Simulation summary

Calculations on Al(CH3)Cl adsorbed on Mo(321) with rev-vdW-DF2 (remark: some starts fell apart, so it may be short-lived) yield a net Bader charge on the adsorbate of -0.06 e, a work function change on adsorption (one adsorbate per 1.11 nm²) of -0.21 eV and a highest harmonic wavenumber of the adsorbate of 2996 cm-1.